With SCAN, we obtain for Bi2CuAgLi4 (R3m, No. 160) a density of states within about 0.4 eV of the Fermi energy of 0.063 states/eV per atom.